{"formula": "AsHfZr", "sg": "Pnnm, No. 58", "case": "(100) surface plane, slab: large", "xc": "r2SCAN meta-GGA", "adsorption energy of H by r2SCAN [eV]": -1.37, "adsorption energy of OH by r2SCAN [eV]": -2.859, "adsorption energy of H less that of OH by r2SCAN [eV]": 1.49}
{"formula": "In7Pt2Zr", "sg": "I4/mmm, No. 139", "case": "(101) surface plane", "xc": "r2SCAN meta-GGA", "surface energy [J/m²]": 0.8}
{"formula": "Mg2PdSr", "sg": "Cmcm, No. 63", "xc": "r2SCAN meta-GGA", "elongation of the equilibrium shape": 1, "flatness of the equilibrium shape": 1.138, "share of the equilibrium shape on its main form of face [%]": 26, "mean surface energy of the equilibrium shape [J/m²]": 0.72, "formation energy of a 5 nm particle [eV per atom]": -0.304, "sphericity of the equilibrium shape": 0.95}
{"formula": "MnPd4", "sg": "I4/m, No. 87", "xc": "r2SCAN meta-GGA", "elongation of the equilibrium shape": 1, "flatness of the equilibrium shape": 1, "mean surface energy of the equilibrium shape [J/m²]": 1.566, "formation energy of a 5 nm particle [eV per atom]": -0.104, "sphericity of the equilibrium shape": 0.92}
{"formula": "HO7P2Tl", "sg": "P2_1/c, No. 14", "xc": "HSE06 hybrid DFT", "calculated least direct gap [eV]": 3.96, "calculated band gap with spin-orbit coupling [eV]": 3.93}
{"formula": "Ba3VO5", "sg": "I4/mcm", "xc": "r²SCAN+U", "remark": "the magnetic order is undecided", "largest atomic moment [μB]": 0.71, "magnetisation [T]": 0.00, "lead of parallel spins over the best other order [meV per magnetic atom]": 0.0}
{"formula": "argyrodite (Ag8GeS6)", "xc": "HSE06 hybrid DFT", "calculated band gap [eV]": 1.5, "expt.": "band gap 1.4 eV (single crystal)"}
{"formula": "As3Ca2Pt7Sc", "sg": "I-4m2, No. 119", "xc": "r²SCAN+rVV10", "bulk modulus [GPa]": 150}
{"formula": "Sc3Ni6Ge2", "sg": "Im-3m", "case": "(110) surface", "xc": "RPBE", "adsorption energy of H by RPBE [eV]": -1.07}
{"formula": "LaO6RuSrZn", "sg": "Pc, No. 7", "xc": "r2SCAN meta-GGA", "free energy of adsorbed OH [eV]": -0.12, "overpotential of oxygen evolution [V]": 1.12, "free energy of the step from OH to O [eV]": 1.41, "distance from 1.6 eV of the free energy of the step from OH to O [eV]": 0.19}
{"formula": "CuHf15O32", "sg": "P1, No. 1", "xc": "r2SCAN meta-GGA", "density [g/cm³]": 10.13, "energy above competing phases [meV/atom]": 66, "cohesive energy [eV/atom]": 7.49}
{"formula": "cubic AlLaO3", "sg": "Pm-3m, No. 221", "case": "face: (2 1 1)", "xc": "a search for surface states (r²SCAN)", "calculated part of the gap that surface states fill [eV]": 0.11, "calculated reach of filled surface states into the gap [eV]": 0.11, "calculated reach of empty surface states into the gap [eV]": 0.00}